Calculated properties

| Compound | Functional | Remark | Result |
|---|---|---|---|
| Ta2B(101)/TiSe2(0001) interface | r²SCAN+rVV10 | - | work of interfacial separation 2.07 J/m2; smallest cross-interface atomic separation 2.49 angstrom; contact potential difference V_CPD -1.85 eV |
| R3m GeTe(11-20) on I4/m Ba2CaWO6(001), fit 3 | r²SCAN+rVV10 | - | work of interfacial separation 1.00 J/m2; smallest cross-interface atomic separation 1.83 angstrom; interface dipole barrier 3.27 eV |
| P(010)/SnO2(110) interface, lattice match 3 | r²SCAN+rVV10 | - | work of interfacial separation 0.474 J/m2; smallest cross-interface atomic separation 1.56 angstrom; interface dipole barrier -0.943 eV |
| Ta(110) on TiO2(101) (anatase structure) | r²SCAN+rVV10 | this method failed a lab check: a work of adhesion's change between two substrates | work of separation (WoS) 2.22 J/m2; adhesion energy Wad (capped at twice the metal's surface energy) 2.22 J/m2; Young's contact angle 103 ° |
| La2O2S(0001)/cubic GeTe(100) interface, lattice match 2 | r²SCAN+rVV10 | - | work of interfacial separation 0.648 J/m2; smallest cross-interface atomic separation 1.85 angstrom; interface dipole barrier -1.13 eV |
| Cmc21 Si2N2O(110) on I-42d CuInSe2(101) | r²SCAN+rVV10 | - | work of interfacial separation 1.03 J/m2; smallest cross-interface atomic separation 1.87 angstrom; interface dipole barrier 0.167 eV |
| Rh(111)/BaMgF4(010) interface | r²SCAN+rVV10 | this method failed a lab check: work of separation | work of interfacial separation 0.570 J/m2 |
| RbNdO2(10-14)/tetragonal BaTiO3(110) interface | r²SCAN+rVV10 | - | work of interfacial separation 0.639 J/m2; smallest cross-interface atomic separation 2.39 angstrom; interface dipole barrier -1.21 eV |
| PtSi(100)/TbTe(100) interface, lattice match 2 | r²SCAN+rVV10 | - | work of interfacial separation 2.07 J/m2; smallest cross-interface atomic separation 2.68 angstrom; contact potential difference V_CPD 1.82 eV |
| Cu(111) on an ε-TaN-type TaN(10−11) substrate | r²SCAN+rVV10 | - | work of separation (WoS) 2.81 J/m2; adhesion energy Wad (capped at twice the metal's surface energy) 2.81 J/m2; Young's contact angle 59.0 °; interfacial distance 1.59 angstrom |
| P63/mmc Sc2O2S(0001) on Pn-3m Cu2O(111) | r²SCAN+rVV10 | - | work of interfacial separation 1.10 J/m2; smallest cross-interface atomic separation 1.94 angstrom; interface dipole barrier -0.526 eV |
| R-3m LaCuO2(01-12) on Fm-3m RbF(100) | r²SCAN+rVV10 | - | work of interfacial separation 0.581 J/m2; smallest cross-interface atomic separation 2.62 angstrom; interface dipole barrier 2.02 eV |
| SmRh(110)/orthorhombic SrZrO3(001) interface | r²SCAN+rVV10 | this method failed a lab check: work of separation | work of interfacial separation 1.91 J/m2 |
| SiO2(001) [P43212]/triclinic HfZrO4(001) [baddeleyite (001)] interface | r²SCAN+rVV10 | - | work of interfacial separation 2.82 J/m2; smallest cross-interface atomic separation 1.62 angstrom; interface dipole barrier 0.678 eV |
| CuPN2(101)/cubic CuI(110) interface | r²SCAN+rVV10 | - | work of interfacial separation 0.809 J/m2; smallest cross-interface atomic separation 1.84 angstrom; interface dipole barrier 0.0125 eV |
| Sr2TiO4(001)/BiCuS2(001) interface | r²SCAN+rVV10 | - | work of interfacial separation 0.619 J/m2; smallest cross-interface atomic separation 1.94 angstrom; interface dipole barrier -1.93 eV |